First-principles data

Bi₁₄O₁₄(TeO₃)₄Te₃ (Fmm2) | r2SCAN+rVV10 | net moment 0.00 μB/atom
(112) AuIr₃O₈ surface (Cmmm) | DFT (r2SCAN) | surface energy 1.37 J/m2
pyrite-type SiO2 (Pa-3) | r2SCAN0 | calculated band gap 8.27 eV; vs expt.: SiO2 (α-quartz, P3121): band gap 8.9 eV
(202̄1) TiRuP surface (P6̄2m) | r2SCAN+rVV10 | work function 4.31 eV
RbNaAu₄ (F4̄3m) | DFT (r2SCAN) | contrast of the reflectance between polarisations at 633 nm 0 points
InGeAsS (P3m1) | r2SCAN+rVV10 | energy above competing phases 56 meV/atom
La₃AlCO₄ (P4/nmm) | DFT (r2SCAN) | density 5.62 g/cm³ | energy above competing phases 145 meV/atom | cohesive energy 6.49 eV/atom
(011̄5) NbMo₂C₂ surface (R3̄m) | DFT (r2SCAN) | work function 4.13 eV